Relaxed structures from a DFT study of interstitial O near the interface of Al2O3 on GaN(0001)

They can include metastable forms and reference structures, such as a clean host or a free molecule. Learned potentials proposed many of the starting structures, and made any amorphous part.

A periodic cell (Al52Ga75H4N75O80, charge -1, net moment 1 μB), relaxed in r2SCAN:
286
Lattice="11.4785 0 0 -0.4415 11.47 0 -0.3313 -0.3754 23.6772" pbc="T T T"
N 2.552 4.04 0.014
N 8.765 2.481 0.116
N 7.893 5.53 0.068
N 0.809 10.108 0.077
N 6.554 0.196 0.233
N 0.352 1.713 0.183
N 10.968 4.814 0.15
N 4.791 6.304 0.235
N 6.996 8.585 0.161
N 3.918 9.385 0.205
N 1.706 7.084 0.259
N 10.074 7.846 0.278
N 9.169 10.926 0.283
Ga 2.18 2.24 0.649
Ga 5.17 1.506 0.653
Ga 7.378 3.766 0.669
Ga 4.315 4.494 0.731
Ga 2.563 10.665 0.732
Ga 8.312 0.758 0.847
Ga 10.497 3.032 0.77
Ga 1.258 5.254 0.776
Ga 9.601 6.031 0.814
Ga 6.595 6.782 0.794
Ga 3.497 7.598 0.835
Ga 0.363 8.373 0.836
Ga 5.687 9.849 0.82
Ga 10.983 11.365 0.793
Ga 8.719 9.11 0.872
N 5.196 1.459 2.657
N 2.123 2.224 2.65
N 10.513 2.987 2.727
N 7.408 3.745 2.679
N 4.317 4.504 2.71
N 1.244 5.276 2.734
N 2.554 10.644 2.709
N 10.963 11.394 2.743
N 8.295 0.709 2.78
N 9.626 6.034 2.768
N 6.55 6.807 2.755
N 3.447 7.581 2.773
N 0.365 8.342 2.775
N 8.74 9.109 2.804
N 5.661 9.872 2.764
Ga 3.44 0.96 3.326
Ga 0.37 1.716 3.346
Ga 5.649 3.23 3.322
Ga 2.56 3.989 3.349
Ga 4.775 6.285 3.35
Ga 6.514 0.203 3.36
Ga 8.736 2.5 3.368
Ga 10.959 4.765 3.377
Ga 7.855 5.512 3.365
Ga 1.682 7.053 3.387
Ga 10.07 7.82 3.39
Ga 6.971 8.589 3.404
Ga 3.88 9.377 3.367
Ga 0.807 10.128 3.389
Ga 9.188 10.902 3.391
N 6.517 0.188 5.317
N 3.429 0.945 5.296
N 0.351 1.698 5.313
N 8.74 2.475 5.33
N 5.646 3.228 5.293
N 2.543 3.987 5.317
N 10.946 4.753 5.337
N 7.851 5.518 5.322
N 4.762 6.292 5.311
N 1.665 7.043 5.338
N 10.063 7.811 5.341
N 3.871 9.363 5.324
N 0.787 10.109 5.34
N 9.181 10.886 5.345
N 6.966 8.595 5.351
Ga 5.189 1.453 5.946
Ga 4.318 4.502 5.92
Ga 6.53 6.799 5.947
Ga 3.432 7.569 5.94
Ga 11.39 -0.082 5.976
Ga 8.284 0.686 5.96
Ga 2.107 2.204 5.966
Ga 10.51 2.968 5.969
Ga 7.405 3.74 5.955
Ga 1.226 5.263 5.981
Ga 9.614 6.026 5.964
Ga 0.346 8.321 5.977
Ga 8.745 9.092 5.969
Ga 5.636 9.877 5.961
Ga 2.548 10.636 5.959
N -0.089 -0.108 7.934
N 8.277 0.665 7.918
N 5.175 1.448 7.901
N 2.093 2.191 7.933
N 10.509 2.948 7.934
N 7.402 3.734 7.911
N 4.311 4.504 7.868
N 9.602 6.013 7.917
N 6.53 6.807 7.896
N 3.414 7.565 7.889
N 0.338 8.3 7.929
N 8.752 9.074 7.918
N 5.624 9.883 7.915
N 2.53 10.628 7.91
N 1.208 5.255 7.952
Ga 8.73 2.447 8.541
Ga 5.624 3.23 8.516
Ga 2.563 3.978 8.528
Ga 4.753 6.296 8.484
Ga 6.965 8.608 8.517
Ga 3.851 9.35 8.527
Ga 6.501 0.2 8.577
Ga 3.426 0.924 8.574
Ga 0.334 1.659 8.602
Ga 10.9 4.742 8.581
Ga 7.837 5.525 8.557
Ga 1.667 7.048 8.577
Ga 10.058 7.78 8.587
Ga 0.786 10.07 8.58
Ga 9.173 10.861 8.556
N 4.75 6.313 10.406
N 6.957 8.648 10.449
N 6.466 0.245 10.549
N 3.409 0.912 10.541
N 8.727 2.443 10.479
N 5.61 3.245 10.458
N 2.586 3.968 10.48
N 7.803 5.526 10.519
N 10.053 7.738 10.54
N 3.823 9.351 10.461
N 0.795 9.996 10.533
N 9.17 10.845 10.494
N 0.32 1.604 10.594
N 10.867 4.729 10.557
N 1.677 7.014 10.558
Ga 1.213 5.202 11.018
Ga 2.099 2.196 11.137
Ga 10.468 2.912 11.146
Ga 7.385 3.715 11.051
Ga 4.348 4.561 11.077
Ga 6.48 6.849 11.06
Ga 3.461 7.572 11.113
Ga 8.739 9.072 11.107
Ga 5.598 9.898 11.07
Ga 8.279 0.656 11.185
Ga 5.13 1.525 11.2
Ga 2.519 10.591 11.174
Ga -0.555 11.223 11.204
Ga 9.527 6.004 11.292
Ga 0.319 8.219 11.265
H 8.431 0.616 12.709
O 1.135 4.972 12.846
O 6.503 7.297 12.833
O 5.162 9.88 12.84
O 7.298 3.371 12.875
O 4.742 4.814 12.918
O 3.788 7.473 12.925
O 8.976 8.835 12.926
O -0.378 10.489 12.942
O 4.659 2.117 13.016
O 1.906 2.411 12.957
O 10.418 2.972 13.07
O 2.452 10.837 13.073
O 9.029 6.053 13.153
O 0.182 7.752 13.153
Al 8.05 7.537 13.675
Al 5.635 3.444 13.8
Al 0.59 3.486 13.785
Al 5.23 8.354 13.826
Al 8.736 2.882 13.868
O 5.963 0.537 14.014
Al 3.958 6.041 13.984
Al 0.809 6.295 13.969
Al 4.055 10.945 13.995
Al 10.465 9.045 14.074
Al 0.915 10.986 14.078
Al 3.084 2.374 14.342
O 8.627 1.331 14.746
O 0.356 0.79 14.834
O 2.371 6.193 14.822
O 6.933 8.561 14.826
O -0.243 5.109 14.879
Al 9.396 5.684 14.959
O 4.309 9.525 15.035
O 3.524 0.773 15.108
O 4.156 3.705 15.06
O 5.022 6.892 15.081
O 9.686 7.575 15.109
O 6.636 2.963 15.226
O 8.943 3.989 15.163
O 0.624 9.614 15.173
O 9.391 10.219 15.167
Al 10.12 0.478 15.256
O 1.546 2.992 15.255
Al 6.876 1.138 15.425
O 7.483 5.929 15.606
Al 7.914 9.612 15.891
Al 6.475 7.306 16.139
Al 7.433 4.211 16.277
Al 0.753 1.821 16.441
O 7.043 11.035 16.366
Al 2.327 6.548 16.565
O 10.436 1.358 16.744
Al -0.137 4.951 16.736
Al 4.035 9.143 16.691
Al 4.244 3.982 16.832
O 2.495 8.292 16.787
Al 3.782 0.831 16.922
O 5.779 1.234 16.92
O 9.71 5.747 16.892
Al 0.973 9.34 16.899
O 0.68 6.429 16.992
O 7.976 8.257 17.046
Al 9.65 7.567 17.068
O 1.854 0.575 17.208
O 0.208 3.378 17.445
O 5.899 4.495 17.382
O 5.309 8.055 17.367
O 10.773 8.928 17.418
O 3.243 5.353 17.464
O 3.87 10.66 17.545
O 3.583 2.521 17.572
O 8.488 3.759 17.716
Al 6.917 0.332 17.883
Al 9.509 2.353 17.875
O 8.392 1.051 18.489
O 1.509 9.851 18.576
Al 9.105 5.27 18.676
O 9.691 7.105 18.922
Al 1.552 0.132 19.08
Al 5.098 7.707 19.094
Al 10.376 9.449 19.075
Al 5.924 4.654 19.199
O 5.897 10.776 19.195
O -0.633 11.159 19.194
O 10.804 4.894 19.3
O 10.314 2.254 19.435
Al 3.228 2.446 19.379
Al 0.381 3.257 19.418
Al 2.96 5.522 19.418
O 8.737 10.115 19.393
Al 4.093 10.602 19.415
O 1.462 1.831 19.475
O 4.717 6.043 19.458
O 1.667 6.745 19.455
O 3.734 8.775 19.493
Al 9.777 0.524 19.599
O 3.521 0.582 19.577
O 2.206 3.983 19.606
O 7.574 5.174 19.704
Al -0.196 6.627 19.732
Al 1.89 8.498 19.708
O 4.912 3.308 19.769
O 6.531 8.138 19.941
Al 7.139 9.736 19.853
O 0.036 8.504 20.102
O 1.153 11.128 21.177
O 9.3 0.648 21.365
O 6.762 2.085 21.386
O 0.47 3.594 21.366
O 3.051 5.338 21.425
O 3.99 10.608 21.358
O 3.409 2.334 21.46
O 10.755 6.289 21.492
O 2.012 8.617 21.528
Al 3.14 0.459 21.615
Al 5.297 2.983 21.583
O 8.964 3.888 21.61
O 5.848 4.827 21.613
O 7.246 9.809 21.632
Al 2.216 3.763 21.713
Al 7.63 5.168 21.651
O 8.039 6.955 21.726
O 4.876 7.685 21.782
O 10.041 9.295 21.807
Al 0.476 9.606 21.806
Al 8.382 2.158 21.896
Al 10.605 4.526 21.944
Al 6.66 8.115 21.889
Al 3.652 8.997 22.02
Al 4.532 5.952 22.058
Al 9.664 7.541 22.114
Al 8.779 10.512 22.132
H 0.002 1.325 22.838
H 6.258 -0.212 22.889
H 1.404 6.742 22.916
N 3.111 0.548 23.627
N 5.278 2.891 23.654

A periodic cell (Al52Ga75H4N75O80, charge -2), relaxed in r2SCAN:
286
Lattice="11.4785 0 0 -0.4415 11.47 0 -0.3313 -0.3754 23.6772" pbc="T T T"
N 5.611 3.233 0.004
N 8.764 2.438 0.113
N 2.545 4.004 0.075
N 10.978 4.767 0.092
N 7.891 5.484 0.062
N 0.802 10.083 0.069
N 6.559 0.16 0.235
N 0.357 1.676 0.192
N 4.781 6.251 0.213
N 7.005 8.535 0.164
N 3.933 9.351 0.206
N 1.708 7.053 0.264
N 10.084 7.805 0.279
N 9.172 10.863 0.287
Ga 5.181 1.476 0.676
Ga 2.18 2.193 0.684
Ga 10.497 3.001 0.746
Ga 7.38 3.724 0.664
Ga 2.568 10.626 0.726
Ga 8.322 0.716 0.838
Ga 4.324 4.457 0.755
Ga 1.238 5.232 0.778
Ga 9.611 5.981 0.784
Ga 6.589 6.736 0.781
Ga 3.505 7.565 0.823
Ga 0.368 8.35 0.831
Ga 5.698 9.811 0.814
Ga 10.981 11.332 0.791
Ga 8.723 9.056 0.877
N 5.201 1.442 2.676
N 2.123 2.206 2.673
N 10.515 2.974 2.714
N 7.409 3.727 2.681
N 4.316 4.489 2.728
N 1.238 5.266 2.737
N 9.631 6.014 2.75
N 6.547 6.788 2.747
N 2.554 10.626 2.71
N 10.963 11.379 2.744
N 8.301 0.689 2.776
N 3.449 7.564 2.768
N 0.367 8.332 2.775
N 8.743 9.086 2.809
N 5.666 9.855 2.763
Ga 3.442 0.94 3.334
Ga 0.365 1.702 3.349
Ga 5.652 3.216 3.33
Ga 6.52 0.185 3.362
Ga 8.741 2.485 3.357
Ga 2.555 3.979 3.353
Ga 10.956 4.749 3.377
Ga 7.858 5.498 3.351
Ga 4.775 6.274 3.354
Ga 1.684 7.044 3.389
Ga 10.074 7.799 3.385
Ga 6.972 8.57 3.4
Ga 3.882 9.363 3.362
Ga 0.808 10.118 3.392
Ga 9.192 10.883 3.389
N 6.518 0.192 5.318
N 3.425 0.948 5.302
N 0.349 1.705 5.314
N 8.743 2.479 5.321
N 5.643 3.234 5.297
N 2.539 3.995 5.318
N 10.946 4.759 5.337
N 7.853 5.527 5.309
N 4.762 6.301 5.313
N 1.666 7.053 5.344
N 10.065 7.817 5.339
N 6.968 8.599 5.348
N 3.868 9.37 5.322
N 0.786 10.119 5.344
N 9.187 10.891 5.343
Ga 5.185 1.458 5.948
Ga 7.408 3.749 5.942
Ga 4.313 4.512 5.921
Ga 6.533 6.805 5.945
Ga 3.436 7.581 5.947
Ga 11.392 -0.07 5.987
Ga 8.289 0.693 5.953
Ga 2.105 2.214 5.968
Ga 10.51 2.974 5.973
Ga 1.226 5.271 5.985
Ga 9.612 6.034 5.959
Ga 0.345 8.336 5.981
Ga 8.747 9.102 5.968
Ga 5.634 9.881 5.957
Ga 2.546 10.643 5.973
N -0.085 -0.068 7.946
N 8.281 0.691 7.905
N 5.163 1.47 7.899
N 2.088 2.224 7.928
N 10.508 2.976 7.935
N 7.404 3.763 7.89
N 4.299 4.535 7.865
N 9.597 6.043 7.908
N 6.532 6.833 7.89
N 3.422 7.6 7.897
N 0.335 8.341 7.935
N 8.754 9.113 7.918
N 5.619 9.901 7.905
N 2.523 10.655 7.924
N 1.209 5.282 7.957
Ga 8.721 2.476 8.529
Ga 5.623 3.262 8.497
Ga 2.562 3.998 8.548
Ga 4.76 6.321 8.49
Ga 6.967 8.636 8.512
Ga 3.849 9.389 8.549
Ga 6.502 0.221 8.553
Ga 3.406 0.959 8.595
Ga 0.343 1.7 8.628
Ga 10.893 4.775 8.575
Ga 7.834 5.548 8.556
Ga 1.669 7.086 8.561
Ga 10.053 7.81 8.58
Ga 0.779 10.112 8.615
Ga 9.18 10.904 8.569
N 5.61 3.296 10.414
N 4.765 6.35 10.411
N 6.969 8.694 10.44
N 6.475 0.269 10.5
N 3.369 0.97 10.549
N 8.709 2.487 10.459
N 2.578 4.007 10.507
N 10.857 4.786 10.544
N 7.798 5.562 10.511
N 1.679 7.08 10.53
N 10.044 7.785 10.527
N 3.825 9.414 10.492
N 9.187 10.923 10.511
N 0.332 1.69 10.616
N 0.775 10.069 10.578
Ga 1.209 5.271 10.977
Ga 10.441 2.969 11.118
Ga 7.364 3.754 11.056
Ga 4.352 4.588 11.085
Ga 6.498 6.895 11.075
Ga 3.468 7.614 11.088
Ga 8.752 9.141 11.089
Ga 5.613 9.943 11.066
Ga 8.262 0.709 11.169
Ga 5.139 1.555 11.153
Ga 0.314 8.282 11.232
Ga 2.507 10.662 11.235
Ga -0.103 -0.131 11.276
Ga 2.102 2.261 11.261
Ga 9.509 6.056 11.296
H 8.324 0.708 12.709
O 1.117 5.158 12.801
O 6.582 7.421 12.827
O 4.827 1.956 12.897
O 7.264 3.411 12.871
O 4.673 4.795 12.935
O 3.841 7.504 12.883
O 9.047 9.012 12.912
O 5.314 9.986 12.883
O 10.313 3.072 13.026
O 1.737 2.548 13.097
O 8.992 6.164 13.127
O 0.181 7.948 13.117
O -0.338 10.886 13.073
O 2.506 10.924 13.119
Al 0.391 3.754 13.724
Al 8.145 7.704 13.687
Al 5.519 3.327 13.755
Al 5.277 8.351 13.815
Al 8.66 2.897 13.869
Al 0.78 6.486 13.923
Al 4.122 10.841 13.924
Al 3.919 6.084 13.965
Al 10.537 9.309 14.049
Al 1.449 -0.117 14.313
Al 2.59 2.62 14.698
O -0.388 5.33 14.705
O 8.553 1.364 14.829
O 2.332 6.361 14.822
O 6.931 8.619 14.871
O 5.339 0.483 15.025
O 4.021 3.667 15.041
Al 9.306 5.745 14.97
O 5.063 6.854 15.027
O 4.175 9.371 14.954
O 9.605 7.644 15.1
O 0.584 9.755 15.098
O 0.219 1.015 15.185
O 6.559 2.966 15.216
O 8.932 4.005 15.152
O 9.351 10.263 15.209
O 2.813 0.946 15.264
O 1.209 3.586 15.326
Al 10.007 0.511 15.441
Al 6.861 1.157 15.616
O 7.469 5.917 15.642
Al 7.908 9.627 16
Al 6.466 7.302 16.125
Al 7.419 4.193 16.269
Al -0.01 4.66 16.421
Al 4.296 0.862 16.53
Al 2.251 6.563 16.611
Al 3.936 9.122 16.646
O 7.089 11.065 16.554
Al 4.266 4.001 16.784
Al 0.862 9.585 16.839
O 9.722 5.727 16.884
O 2.324 8.355 16.891
Al 0.495 1.37 17.047
Al 9.662 7.536 17.04
O 10.173 0.966 17.141
O 0.693 6.094 17.067
O 7.968 8.222 17.091
O 5.968 1.423 17.212
O 1.322 -0.202 17.341
O 5.239 8.026 17.324
O 3.624 2.419 17.353
O -0.226 3.195 17.434
O 5.893 4.483 17.364
O 3.277 5.357 17.428
O 3.832 10.718 17.409
O 10.812 8.878 17.465
O 8.439 3.714 17.724
Al 6.94 0.325 18.104
Al 9.468 2.343 18.053
Al 9.126 5.241 18.613
O 8.289 1.116 18.829
O 1.281 1.714 18.796
O 9.726 7.115 18.946
Al 3.278 2.379 19.125
Al 5.131 7.604 19.054
O 1.942 9.93 19.114
Al 5.946 4.579 19.181
Al 10.259 9.243 19.16
O 5.733 10.667 19.216
Al 1.485 -0.023 19.267
O 8.629 10.05 19.337
Al 3.775 10.498 19.334
Al 0.333 3.211 19.377
O 2.187 3.809 19.429
O 10.742 4.81 19.433
Al 2.978 5.376 19.391
O 4.734 5.944 19.458
O 1.696 6.605 19.5
O -0.668 10.931 19.498
O 10.335 2.156 19.599
O 3.8 8.584 19.572
Al 9.751 0.411 19.66
O 3.434 0.672 19.651
O 4.874 3.242 19.706
O 7.59 5.131 19.688
Al -0.162 6.549 19.725
Al 1.963 8.341 19.816
O 6.549 8.032 19.936
Al 7.03 9.68 19.854
O 0.106 8.41 20.077
O 1.538 -0.215 21.3
O 0.544 3.485 21.331
O 3.896 10.563 21.342
O 9.27 0.554 21.428
O 6.728 2.032 21.407
O 3.074 5.179 21.37
O 10.801 6.239 21.508
O 3.429 2.313 21.568
Al 5.262 2.925 21.566
O 8.96 3.815 21.607
O 5.851 4.745 21.588
Al 7.639 5.099 21.624
O 1.996 8.555 21.619
O 7.214 9.732 21.634
Al 3.166 0.46 21.657
O 8.059 6.882 21.732
Al 2.246 3.662 21.83
Al 10.629 4.448 21.841
O 4.885 7.609 21.818
O 10.029 9.215 21.751
Al 0.483 9.616 21.78
Al 8.365 2.084 21.878
Al 6.667 8.03 21.88
Al 4.531 5.874 22.024
Al 3.667 8.948 22.008
Al 9.686 7.467 22.114
Al 8.755 10.419 22.14
H 0.028 1.268 22.846
H 6.256 -0.236 22.89
H 1.387 6.729 22.922
N 3.124 0.518 23.672

A periodic cell (Al52Ga75H4N75O80, charge -2), relaxed in r2SCAN:
286
Lattice="11.4785 0 0 -0.4415 11.47 0 -0.3313 -0.3754 23.6772" pbc="T T T"
N 2.554 4.027 0.035
N 8.761 2.472 0.124
N 10.971 4.795 0.117
N 7.888 5.513 0.064
N 0.808 10.091 0.054
N 6.559 0.182 0.235
N 0.356 1.697 0.179
N 4.784 6.284 0.225
N 6.994 8.562 0.167
N 3.923 9.37 0.209
N 1.707 7.072 0.253
N 10.074 7.83 0.282
N 9.17 10.899 0.291
Ga 2.187 2.218 0.647
Ga 5.176 1.497 0.657
Ga 7.373 3.754 0.671
Ga 4.32 4.479 0.739
Ga 2.565 10.654 0.714
Ga 8.317 0.744 0.842
Ga 10.5 3.021 0.755
Ga 1.251 5.244 0.767
Ga 9.604 6.009 0.797
Ga 6.589 6.762 0.79
Ga 3.498 7.585 0.828
Ga 0.365 8.364 0.826
Ga 5.689 9.836 0.818
Ga 10.987 11.348 0.78
Ga 8.717 9.087 0.875
N 2.124 2.217 2.649
N 5.2 1.454 2.663
N 10.516 2.983 2.716
N 7.409 3.741 2.683
N 4.317 4.5 2.716
N 1.241 5.273 2.727
N 2.554 10.637 2.699
N 10.966 11.387 2.734
N 8.299 0.703 2.777
N 9.628 6.024 2.757
N 6.548 6.799 2.752
N 3.447 7.574 2.768
N 0.367 8.337 2.768
N 8.741 9.099 2.806
N 5.664 9.865 2.764
Ga 3.441 0.953 3.32
Ga 0.371 1.71 3.338
Ga 5.65 3.226 3.323
Ga 2.557 3.985 3.344
Ga 6.517 0.197 3.358
Ga 8.74 2.496 3.36
Ga 10.959 4.759 3.373
Ga 7.857 5.508 3.361
Ga 4.774 6.282 3.352
Ga 1.683 7.048 3.384
Ga 10.073 7.811 3.383
Ga 6.971 8.581 3.402
Ga 3.879 9.372 3.359
Ga 0.81 10.123 3.383
Ga 9.192 10.895 3.384
N 6.519 0.19 5.311
N 3.426 0.947 5.289
N 0.35 1.702 5.304
N 8.742 2.478 5.322
N 5.646 3.234 5.29
N 2.541 3.992 5.31
N 10.947 4.756 5.333
N 7.853 5.524 5.317
N 4.763 6.298 5.311
N 1.668 7.046 5.336
N 10.066 7.812 5.336
N 6.97 8.596 5.347
N 3.871 9.363 5.316
N 0.788 10.111 5.334
N 9.186 10.887 5.338
Ga 5.186 1.457 5.937
Ga 7.407 3.745 5.948
Ga 4.314 4.508 5.918
Ga 6.532 6.802 5.949
Ga 3.434 7.574 5.945
Ga -0.085 -0.077 5.973
Ga 8.289 0.688 5.952
Ga 2.105 2.21 5.961
Ga 10.511 2.97 5.968
Ga 1.227 5.266 5.982
Ga 9.616 6.029 5.963
Ga 0.348 8.324 5.975
Ga 8.749 9.095 5.966
Ga 5.636 9.878 5.952
Ga 2.549 10.638 5.956
N -0.082 -0.092 7.927
N 8.281 0.674 7.905
N 5.168 1.461 7.884
N 2.087 2.209 7.922
N 10.508 2.959 7.93
N 7.403 3.748 7.899
N 4.302 4.52 7.862
N 9.603 6.025 7.913
N 6.533 6.819 7.896
N 3.419 7.577 7.896
N 0.341 8.31 7.925
N 8.759 9.087 7.914
N 5.627 9.889 7.899
N 2.533 10.635 7.903
N 1.208 5.266 7.952
Ga 8.726 2.457 8.533
Ga 5.619 3.246 8.502
Ga 2.561 3.989 8.54
Ga 4.759 6.304 8.493
Ga 6.971 8.624 8.515
Ga 3.858 9.367 8.531
Ga 6.498 0.211 8.552
Ga 3.414 0.939 8.566
Ga 0.336 1.674 8.611
Ga 10.899 4.754 8.582
Ga 7.839 5.536 8.559
Ga 1.669 7.059 8.58
Ga 10.062 7.79 8.589
Ga 0.787 10.083 8.583
Ga 9.183 10.877 8.557
N 5.601 3.273 10.424
N 4.766 6.323 10.415
N 6.971 8.676 10.444
N 6.458 0.262 10.499
N 3.38 0.935 10.514
N 8.713 2.458 10.466
N 2.579 3.988 10.495
N 7.807 5.543 10.518
N 10.061 7.753 10.538
N 3.843 9.378 10.467
N 0.796 10.015 10.527
N 9.191 10.877 10.492
N 0.318 1.637 10.597
N 10.862 4.747 10.552
N 1.682 7.033 10.559
Ga 7.365 3.73 11.039
Ga 1.206 5.222 11.029
Ga 10.448 2.93 11.14
Ga 4.346 4.568 11.098
Ga 6.498 6.877 11.068
Ga 3.473 7.593 11.093
Ga 8.759 9.105 11.103
Ga 5.614 9.932 11.071
Ga 8.263 0.667 11.154
Ga 5.115 1.542 11.171
Ga 2.097 2.219 11.177
Ga 2.52 10.617 11.174
Ga -0.532 11.259 11.239
Ga 9.527 6.022 11.3
Ga 0.327 8.25 11.271
H 8.311 0.573 12.679
O 6.578 7.38 12.827
O 4.703 2.015 12.918
O 7.243 3.398 12.853
O 1.075 5.023 12.855
O 3.854 7.525 12.889
O 9.058 8.921 12.917
O 5.307 10.004 12.882
O 1.796 2.469 12.992
O 4.668 4.802 12.956
O -0.274 10.615 12.972
O 2.517 10.839 13.043
O 10.319 3.026 13.051
O 9.035 6.104 13.159
O 0.212 7.826 13.157
Al 8.135 7.639 13.68
Al 5.531 3.344 13.772
Al 0.449 3.56 13.804
Al 5.294 8.378 13.817
Al 8.639 2.918 13.871
Al 3.948 6.114 13.966
Al 0.785 6.356 13.978
Al 4.091 10.863 13.953
Al 10.569 9.181 14.09
Al 1.03 11.188 14.197
Al 2.818 2.405 14.467
O 8.506 1.314 14.663
O 0.192 0.89 14.812
O 2.361 6.272 14.818
O -0.293 5.158 14.861
O 6.965 8.602 14.851
O 5.389 0.509 14.999
Al 9.351 5.713 14.982
O 5.081 6.873 15.041
O 4.226 9.399 14.964
O 2.933 0.757 15.148
O 4.08 3.555 15.057
O 9.711 7.607 15.112
Al 9.996 0.498 15.234
O 6.616 2.98 15.197
O 8.938 3.991 15.181
O 0.616 9.743 15.185
O 9.371 10.236 15.163
O 1.334 3.079 15.33
Al 6.901 1.166 15.562
O 7.503 5.928 15.641
Al 7.937 9.626 15.965
Al 6.496 7.313 16.129
Al 7.415 4.205 16.287
Al 0.558 1.718 16.456
O 7.141 11.074 16.501
Al 4.348 0.874 16.551
Al 2.285 6.629 16.587
O 10.221 1.356 16.741
Al -0.158 4.898 16.697
Al 3.987 9.145 16.654
Al 4.209 3.956 16.805
O 9.716 5.772 16.925
O 2.437 8.363 16.859
O 0.669 6.343 17.041
Al 0.883 9.832 16.978
Al 9.732 7.611 17.05
O 8.015 8.237 17.065
O 6.038 1.448 17.185
O 1.251 0.227 17.265
O 5.867 4.485 17.349
O 5.311 8.073 17.328
O 3.616 2.372 17.422
O 3.236 5.356 17.403
O 3.92 10.745 17.432
O 0.022 3.32 17.489
O 10.786 9.021 17.471
O 8.477 3.777 17.746
Al 7.048 0.353 18.034
Al 9.543 2.403 17.977
O 8.432 1.119 18.69
Al 9.102 5.305 18.672
O 1.624 9.916 18.713
O 9.741 7.183 18.948
Al 5.11 7.695 19.049
Al 1.445 0.078 19.187
Al 3.246 2.381 19.247
Al 5.92 4.64 19.162
Al 10.278 9.331 19.165
O 5.869 10.753 19.213
Al 4.046 10.611 19.339
O 1.485 1.8 19.373
Al 0.414 3.244 19.423
O 10.769 4.897 19.372
Al 2.972 5.484 19.369
O 4.718 6.03 19.422
O 8.659 10.096 19.378
O 10.382 2.222 19.529
O 2.222 3.939 19.473
O 1.699 6.718 19.463
O 3.773 8.772 19.457
O -0.68 11.03 19.469
Al 9.788 0.509 19.694
O 3.582 0.615 19.652
O 4.892 3.297 19.716
O 7.561 5.194 19.694
Al -0.155 6.622 19.746
Al 1.935 8.475 19.691
O 6.525 8.094 19.946
Al 7.087 9.706 19.879
O 0.084 8.481 20.128
O 1.622 -0.31 21.225
O 0.524 3.589 21.35
O 9.275 0.625 21.435
O 6.745 2.085 21.387
O 3.062 5.276 21.387
O 4.015 10.584 21.369
O 3.435 2.344 21.502
Al 5.272 2.972 21.548
O 10.78 6.286 21.512
O 2.043 8.608 21.52
Al 3.201 0.455 21.59
O 8.96 3.87 21.602
O 5.839 4.803 21.598
Al 7.622 5.146 21.637
O 8.043 6.928 21.732
O 7.221 9.774 21.654
Al 2.25 3.722 21.756
O 4.871 7.655 21.789
O 10.016 9.261 21.777
Al 0.496 9.598 21.762
Al 8.363 2.146 21.904
Al 10.619 4.508 21.889
Al 6.653 8.076 21.892
Al 4.521 5.925 22.043
Al 3.671 8.99 22.02
Al 9.667 7.516 22.12
Al 8.76 10.473 22.144
H 0.013 1.301 22.833
H 6.251 -0.229 22.89
H 1.399 6.737 22.91
N 3.127 0.538 23.634
N 5.281 2.882 23.666
